Task: estimate the HSE06 result for N_O in amorphous In-Zn oxide (In:Zn = 1:1) (at an O site originally bonded to Zn at 1.93 Å, In at 2.11 Å, In at 2.13 Å, In at 2.62 Å) (remark: a learned potential made the glass; not checked against measurements, and a related check on crystals missed; one site in one model).
Answer: reaction energy of filling the O vacancy (negative if favourable) (from ½N2, charge 0 when empty and -1 when filled, Fermi level at the conduction band minimum) 0.88 eV and reaction energy of filling the O vacancy (negative if favourable) (from ½N2, charge +2 when empty and -1 when filled, Fermi level at the conduction band minimum) 0.91 eV

Q: What does LAK on r²SCAN geometries give for an O atom (bonded to 1 In and 3 Zn; 2.76 Å from the defect) at interstitial H (charge +1; as a hydroxyl; nearest metals Zn at 2.4 Å, Zn at 2.5 Å, Zn at 2.6 Å, In at 2.7 Å and Zn at 2.9 Å) in InGaZnO₄ in the amorphous phase (remark: such values missed their lab check; a learned potential made the glass; includes a lasting rearrangement of the glass)?
A: The quadrupole coupling C_Q of ¹⁷O is 2.17 MHz.

Task: estimate the r2SCAN result for hexagonal N1 Ta1 (P6̄m2, no. 187) (WC-type structure, under a constant hydrostatic tension of 2 GPa, in tension along [2-1-10], other stresses relaxed, stress and strain counted from the hydrostatic state).
Answer: transverse strain (along [0001], at 15% tensile strain) -1.4 %, transverse strain (along [0001], at 17.5% tensile strain) -1.6 %, transverse strain (along [0001], at 20% tensile strain) -1.8 %, transverse strain (along [0001], at 22.5% tensile strain) -2.0 %, transverse strain (along [0001], at 25% tensile strain) -2.2 % and transverse strain (along [0001], at 27.5% tensile strain) -2.4 %

Task: estimate the RPBE//rev-vdW-DF2 result for dissociation of adsorbed P2 into 2 adsorbed P atoms on Al/Rh-terminated RhAl(110) (remark: not checked against measurements; an adsorbate's atoms are at most weakly bonded to each other).
Answer: reaction energy (each species adsorbed separately) 0.33 eV

Q: What does scalar-relativistic r²SCAN give for a two-atom system of uncharged Al and Rh in free space (lowest electronic state found, positive if the Rh end is positive)?
A: The dipole moment (0.5 Å apart) is 0.89 D, the dipole moment (0.6 Å apart) is 2.58 D, the dipole moment (0.7 Å apart) is 2.01 D, the dipole moment (0.8 Å apart) is 2.20 D, the dipole moment (0.9 Å apart) is 2.11 D and the dipole moment (1 Å apart) is 3.02 D.

Task: estimate the DD-PBE0 on HSE06 geometries result for an oxygen divacancy (V_O–V_O) in monoclinic Hf1 O4 Zr1 (Pc, no. 7) (polar orthorhombic phase, Hf and Zr in alternate (001) planes, charge -1, spin 1/2, on the O site with 2 Hf and 2 Zr at a mean 2.19 Å and the O site with 2 Hf and 2 Zr at a mean 2.19 Å, about C1 symmetry, nucleus: Zr with 5 O at 2.12 to 2.28 Å, with the most spin) (remark: hardly checked against measurements for such a metal; this charge is never the stable one; much of the isotropic part may be the PAW potential's error; the isotropic part is numerically unsure by about 3 MHz; the orbital term is left out, and may be large; the isotropic part lacks core polarization).
Answer: isotropic ⁹¹Zr hyperfine coupling a 45.1 MHz

Q: What does r²SCAN+rVV10//rev-vdW-DF2 give for the reaction Ir(MeCp)(chd)* + O* → Ir(cyclo[CH2CHCHCHCHCH])(MeCp)* + OH* on Ir(111) (chd: 1,3-cyclohexadiene) (remark: the same calculation in rev-vdW-DF2 missed its lab check)?
A: The activation barrier from the separately adsorbed reactants is 1.52 eV.

Q: What does scalar-relativistic Hartree-Fock give for an isolated pair of neutral Kr and Ir atoms (lowest electronic state found, spin-unrestricted) (remark: unlike r2SCAN's)?
A: The net number of unpaired spins (0.35 Å apart) is 1 and the net number of unpaired spins (2.2 Å apart) is 3.

Task: estimate the r²SCAN ΔSCF on r²SCAN+rVV10 geometries result for a Cl atom (in Cl3Si; bonded to Si; one of 3 alike) of reacted SiCl4 (split into Cl3Si (on O) and Cl (with no bond to the surface)) on AlN(10-10), with one OH on each top Al and one H on each top N (coverage 1.08 per nm²) (remark: not checked against measurements; the surface is metastable, as it has a lower form; other products may be lower).
Answer: core-level Cl 2p3/2 binding-energy shift (relative to Cl bonded to Si in gaseous SiCl4) -2.19 eV, initial-state part of the Cl 2p3/2 shift (relative to Cl bonded to Si in gaseous SiCl4) -1.28 eV and final-state (screening) part of the Cl 2p3/2 shift (relative to Cl bonded to Si in gaseous SiCl4) -0.91 eV

Q: What does LAK on r²SCAN geometries give for a Zn atom (bonded to 4 O at 1.95 to 2.11 Å) in In-Zn-O in the amorphous phase (In:Zn at. ratio 1:3) (defect-free, quenched sample 1) (remark: such values missed their lab check; a learned potential made the glass)?
A: The quadrupole coupling C_Q of ⁶⁷Zn is 17.0 MHz.

Q: What does r²SCAN+rVV10 give for a short-circuited Mo(110)/Hf₀.₅Zr₀.₅O₂(001)/Mo(110) capacitor with a polar Pca2_1 film (8 cation planes thick, ordered alloy, bcc Mo strained to fit the film, abrupt single-domain model, polarization counted from cubic fluorite, with Nb in place of all the outermost cations and 1/2 O added for each outermost cation at its top interface, polarized toward the top interface) (remark: the same calculation in HSE06 missed its lab check)?
A: The electron barrier (interface that the polarization points away from) is 1.67 eV, the electron barrier (interface that the polarization points toward) is 1.64 eV, the hole barrier (interface that the polarization points away from) is 2.93 eV and the hole barrier (interface that the polarization points toward) is 2.96 eV.

Task: estimate the optB88-vdW//rev-vdW-DF2 result for the elementary step Ti(NH₂)I₃* → Ti(NH)I₃* + H* at the N/Ti-terminated (100) surface of TiN (remark: this method puts whole depositions too far uphill).
Answer: reaction energy (each species adsorbed separately) 0.63 eV

Task: estimate the scalar-relativistic LDA result for a two-atom system of uncharged Na and Hf in free space (lowest electronic state found, relative to the separate atoms) (remark: not checked against measurements).
Answer: interaction energy (0.6 Å apart) 621.1 eV, interaction energy (0.7 Å apart) 353.9 eV and interaction energy (0.8 Å apart) 213.9 eV

Task: estimate the RPBE + transition-state theory with r²SCAN vibrations result for a Zr vacancy (V_Zr) in orthorhombic Si2 Zr1 (Cmcm, no. 63) (remark: the same calculation in r2SCAN missed its lab check on diffusion in compounds; a lower path may exist).
Answer: log10 of the defect's own diffusion coefficient in cm²/s at 300 °C (along c) -42.3

Q: What does HSE06-D3//r²SCAN+rVV10 give for ZnEt2 adsorbed on fluorinated wurtzite ZnO(10-10), with 11.9 F per nm² (coverage 0.50 per nm², intact) (remark: not checked against measurements; the surface is metastable, as it has a lower form; a bond of the surface opens)?
A: The adsorption energy (negative if bound) is -1.02 eV.

Task: estimate the ωB97M-V/C-PCM//B3LYP-D4 result for hydrolysis of Si(OH)₂F–OSiH₃ (a cluster mimicking SiO₂) at the Si–O bond promoted by HF(aq) (3 further explicit waters, etchant at 1 mol/L, associative path) (remark: this method missed its lab check; the change with temperature is unreliable).
Answer: log10 of the Eyring rate per bond in s⁻¹ (80 °C, 1 mol/L of etchant) -0.6

Task: estimate the r²SCAN+rVV10//rev-vdW-DF2 result for Cp adsorbed on Si-terminated TaSi2(10-12) (remark: the same calculation in rev-vdW-DF2 missed its lab check).
Answer: formation energy (against CH4(g) and H2(g)) 5.80 eV

Q: What does r²SCAN+rVV10 give for the etch step HBr(g) → Br (on 1 Sn) + H (on 1 O) (HBr splitting its H-Br bond, starting over Sn and O) on bare (110)-oriented rutile SnO₂ surface (1.29 nm² cell) (remark: sensitive to the slab's thickness)?
A: The highest occupied level of the slab (before the step, relative to vacuum) is -7.83 eV, the lowest unoccupied level of the slab (before the step, relative to vacuum) is -6.43 eV and the change in the cell's outward dipole (with the products adsorbed, from the surface before the step) is 0.02 e Å.

Q: What does rev-vdW-DF2 give for a 3-atom Cu cluster on the β-Si₃N₄(101̄0) surface with NH₂ and NH groups at 4.5 and 4.5 per nm², respectively (lowest form found, unreacted with the surface) (remark: the same calculation in r2SCAN+rVV10 missed its lab check; may include a change of the surface itself; an atom lies within the surface)?
A: The energy to detach one atom as an isolated adatom is 1.02 eV.

Task: estimate the RPBE-D3//r²SCAN+rVV10 result for NH₃ adsorbed on a fluorinated α-Al₂O₃(0001) surface bearing 5.1 terminal F/nm² and 5.1 bridging F/nm² (coverage 0.73 per nm², intact) (remark: not checked against measurements; a bond of the surface opens).
Answer: adsorption energy (negative if bound) -1.44 eV

Q: What does rev-vdW-DF2//r²SCAN+rVV10 give for the reaction AlCl3 → AlCl2* + Cl* at a full inhibitor layer of butanethiol (bound by BuSH → C4H9* + S* + ½ H2; 2.7 per nm²) on bare tungsten(110) (1.48 nm² cell) (remark: not checked against measurements; the inhibitors move aside, over an unknown barrier)?
A: The reaction energy (from the separated reactants to the adsorbed products) is -1.74 eV.

Q: What does r2SCAN give for an O atom (bonded to 2 In and 1 Zn; 1.86 Å from the defect) at interstitial H (charge +1; as a hydroxyl; nearest metals Zn at 2.4 Å, Zn at 2.5 Å, Zn at 2.6 Å, In at 2.8 Å and In at 3.6 Å) in a-InGaZnO (In:Ga:Zn = 4:2:3) (remark: not checked against measurements; a learned potential made the glass; includes a lasting rearrangement of the glass; without the cell's charged background, about 0.2 eV higher per unit of positive charge; with the core hole its sign may differ)?
A: The initial-state O 1s binding-energy shift (relative to its element's mean in the defect-free film) is -0.30 eV and the initial-state O 1s binding-energy shift (relative to the same atom without the defect) is -0.10 eV.

Q: What does PBE0-D3(BJ)/SMD//B3LYP-D4 give for the reaction in which H₂O₂ in water oxidizes the gallium–arsenic bond of the GaAs model cluster Ga(OH)₂(H₂O)-AsH₂ (no further explicit waters, etchant at 1 mol/L, multistep oxidation) (remark: this method missed its lab check; the change with temperature is unreliable; B3LYP-D4 and ωB97M-V disagree, so the saddle may be misplaced; the metal has fewer neighbors than in many solids, so may react far more easily than its film; the metal may hold too few waters; ωB97M-V's barriers on metals are below measured ones)?
A: The log10 of the Eyring rate per bond in s⁻¹ (80 °C, 1 mol/L of etchant) is -3.6.

Task: estimate the LAK + Boltzmann transport with a constant mean free path result for cubic Laves phase Al₂Lu (r2SCAN structure) (remark: the same calculation in r2SCAN missed its lab check).
Answer: ordinary weak-field Hall coefficient at 295 K (negative if electron-like) 3.09 ×10⁻¹⁰ m³/C

Q: What does optB88-vdW//r²SCAN+rVV10 give for the reaction Hf(NO3)4 → Hf(NO3)4* (between the inhibitors) at a full inhibitor layer of acetylacetone (enol) (bound by Hacac → C5H7O2* + ½ H2; 2.5 per nm²) on bare ruthenium(0001) (1.57 nm² cell) (remark: not checked against measurements; the inhibitors move aside, over an unknown barrier; the top may be a constrained point on the way into the layer)?
A: The transition-state energy (relative to the separated reactants) is -0.38 eV.

Q: What does r²SCAN+rVV10 give for one Cu atom on a perfect, vacancy-free 1T-PtSe₂ ML sheet (freestanding) (at the transition state for passing through)?
A: The deformation energy of the sheet is 3.59 eV.

Task: estimate the ωB97X-D3(BJ) (ωB97X-V for some structures) result for the gas-phase reaction WCl5 + SiH3NHSiH3 → W(N(SiH3)2)Cl4 + HCl (second reactant: a molecular model of an imide bridge; surface modeled: silicon nitride).
Answer: activation entropy at 298 K and 1 bar (from separated reactants, doublet path) -197.7 J/(mol K) and zero-point contribution to the activation enthalpy (from separated reactants, doublet path) -7.2 kJ/mol

Q: What does PW6B95-D3(BJ)//ωB97X-D3(BJ) give for the addition RuOF₄(g) + CH₃OH(g) → Ru(CH₃O)(OH)F₄(g) (remark: not checked against measurements; spin-contaminated)?
A: The activation enthalpy at 298 K (from separated reactants, triplet path) is 86.1 kJ/mol.

Q: What does transition-state theory on r²SCAN+rVV10 give for the reaction Hf(NMe2)4 → C8H23HfN4* + H* (by C-H scission; Hf(NMe2)4 = tetrakis(dimethylamido)hafnium) at a full inhibitor layer of diethyl sulfide (bound by Et2S → C4H9S* + ½ H2; 2.7 per nm²), less one molecule per cell, on bare copper(111) (1.48 nm² cell, gas at 10 Pa) (remark: not checked against measurements; with estimated vibrations)?
A: The Arrhenius activation energy of the reaction from the adsorbed state (250 °C) is 1.08 eV, the log10 of the prefactor of the reaction from the adsorbed state in s⁻¹ (250 °C) is 9.9, the log10 of the rate constant of the reaction from the adsorbed state in s⁻¹ (250 °C) is -0.5, the log10 of the reverse rate constant in s⁻¹ (250 °C) is 8.5 and the log10 of the reaction probability per collision (250 °C) is -10.7.

Q: What does r2SCAN give for a Cd atom occupying a C lattice site (Cd_C) in 3C-SiC (charge +4)?
A: The displacement of Cd from the lattice site is 0.01 Å.

Task: estimate the RPBE//rev-vdW-DF2 result for CH₃CH(CH₃)O on the Si-terminated C49-TiSi₂(021) surface (a < c < b) (remark: the same calculation in rev-vdW-DF2 missed its lab check).
Answer: formation energy (against CH4(g), H2O(g) and H2(g)) 1.81 eV

Q: What does harmonic transition-state theory on rev-vdW-DF2 give for MoF₆* → MoF₅* + F* on Mo(110) already carrying 14.3 × 10¹⁴ Zn adatoms/cm² (1.12 nm² cell) (remark: this method missed its lab check on clean surfaces' barriers; DFT didn't follow the whole path; may be too fast, as any rise to the separated fragments isn't counted)?
A: The log10 of the forward rate constant in s⁻¹ (200 °C) is 3.0, the log10 of the forward rate constant in s⁻¹ (300 °C) is 4.6, the log10 of the forward rate constant in s⁻¹ (400 °C) is 5.6 and the log10 of the reaction probability per collision from the gas (300 °C) is 0.0.